Simulation summary

compound  space group  experiment  theory  result
Pd3Pt3Ga2Si  P-62m  -  GGA-PBE  crystallographic density Dx 12.96 g cm⁻³; E_hull (compound itself excluded from the hull) 12 meV per atom; cohesive energy per atom 4.80 eV atom⁻¹; electronic density of states at the Fermi level N(EF) 0.41 per eV per atom
Cs2HfSe3  Cmcm  -  GGA-PBE  crystallographic density Dx 4.89 g cm⁻³; cohesive energy per atom 4.01 eV atom⁻¹
Cs2MnV2O6Br2  Cmm2  -  r²SCAN  crystallographic density Dx 3.88 g cm⁻³; E_hull (compound itself excluded from the hull) 13 meV per atom; cohesive energy per atom 4.90 eV atom⁻¹
CaC2  R-3m  CaC2 (I4/mmm): density 2.22 g/cm³ (specific gravity)  r²SCAN  crystallographic density Dx 2.10 g cm⁻³; cohesive energy per atom 5.86 eV atom⁻¹
Rb4TeBr2  I4/mmm  -  r²SCAN  crystallographic density Dx 3.48 g cm⁻³; E_hull (compound itself excluded from the hull) 31 meV per atom; cohesive energy per atom 2.75 eV atom⁻¹
Li2FeSi5O12  C2  -  r²SCAN  crystallographic density Dx 3.38 g cm⁻³; E_hull (compound itself excluded from the hull) 85 meV per atom; cohesive energy per atom 5.96 eV atom⁻¹
Pt3AgZn4  I4/mmm  -  r²SCAN  crystallographic density Dx 13.76 g cm⁻³; E_hull (compound itself excluded from the hull) 25 meV per atom; cohesive energy per atom 3.71 eV atom⁻¹; electronic density of states at the Fermi level N(EF) 0.20 per eV per atom
Pb2(SeO4)F2  C2/c  -  r²SCAN+rVV10  crystallographic density Dx 7.39 g cm⁻³; E_hull (compound itself excluded from the hull) -8 meV per atom; cohesive energy per atom 4.05 eV atom⁻¹
Rh2ZnTe  Fm-3m  -  r²SCAN  crystallographic density Dx 10.63 g cm⁻³; cohesive energy per atom 3.79 eV atom⁻¹; electronic density of states at the Fermi level N(EF) 0.898 per eV per atom
LuPaIr2  Amm2  -  GGA-PBE  crystallographic density Dx 15.79 g cm⁻³; E_hull (compound itself excluded from the hull) -12 meV per atom; cohesive energy per atom 7.35 eV atom⁻¹; electronic density of states at the Fermi level N(EF) 0.86 per eV per atom
FeCrO4  I-4  -  r²SCAN+U  crystallographic density Dx 2.56 g cm⁻³; E_hull (compound itself excluded from the hull) 154 meV per atom
Cs3Co2O5  Ama2  -  r²SCAN+rVV10  crystallographic density Dx 4.76 g cm⁻³; E_hull (compound itself excluded from the hull) 47 meV per atom; cohesive energy per atom 4.12 eV atom⁻¹
Y2CoCu  Fm-3m  -  GGA-PBE  crystallographic density Dx 6.28 g cm⁻³; E_hull (compound itself excluded from the hull) 55 meV per atom; cohesive energy per atom 4.41 eV atom⁻¹; electronic density of states at the Fermi level N(EF) 0.72 per eV per atom
Ca2PtAl  Amm2  -  r²SCAN  crystallographic density Dx 4.88 g cm⁻³; E_hull (compound itself excluded from the hull) 74 meV per atom; cohesive energy per atom 4.08 eV atom⁻¹; electronic density of states at the Fermi level N(EF) 0.51 per eV per atom
IrP2  P21/c  density 9.32 g/cm³ (300 K)  r²SCAN  crystallographic density Dx 9.22 g cm⁻³; E_hull (compound itself excluded from the hull) -137 meV per atom; cohesive energy per atom 5.46 eV atom⁻¹
CsOH  Cmc21  -  GGA-PBE  crystallographic density Dx 4.18 g cm⁻³; E_hull (compound itself excluded from the hull) -138 meV per atom; cohesive energy per atom 3.31 eV atom⁻¹
Li3HgN  Pm-3m  -  r²SCAN  crystallographic density Dx 5.91 g cm⁻³; E_hull (compound itself excluded from the hull) 63 meV per atom; cohesive energy per atom 2.34 eV atom⁻¹; electronic density of states at the Fermi level N(EF) 0.04 per eV per atom
V4O3  P4/nmm  -  r²SCAN  crystallographic density Dx 5.81 g cm⁻³; cohesive energy per atom 5.76 eV atom⁻¹
LaMn2AsF4  R3m  -  r²SCAN+U  crystallographic density Dx 4.11 g cm⁻³; E_hull (compound itself excluded from the hull) 306 meV per atom; electronic density of states at the Fermi level N(EF) 0.14 per eV per atom
Rb2MgMnF6  P4/mmm  -  r²SCAN+U  crystallographic density Dx 4.23 g cm⁻³; E_hull (compound itself excluded from the hull) 2 meV per atom
TiVO4  Cmmm  -  r²SCAN  crystallographic density Dx 4.46 g cm⁻³; E_hull (compound itself excluded from the hull) 36 meV per atom; cohesive energy per atom 6.39 eV atom⁻¹; electronic density of states at the Fermi level N(EF) 0.08 per eV per atom
Bi4MnTe4  R-3m  -  r²SCAN+rVV10  crystallographic density Dx 7.81 g cm⁻³; E_hull (compound itself excluded from the hull) 24 meV per atom; cohesive energy per atom 2.89 eV atom⁻¹; electronic density of states at the Fermi level N(EF) 0.01 per eV per atom
Lu2ZnTiO6  R3  -  r²SCAN  crystallographic density Dx 7.78 g cm⁻³; cohesive energy per atom 6.34 eV atom⁻¹
Fe2AlTiO6  P1  -  r²SCAN+U  crystallographic density Dx 4.73 g cm⁻³; E_hull (compound itself excluded from the hull) 41 meV per atom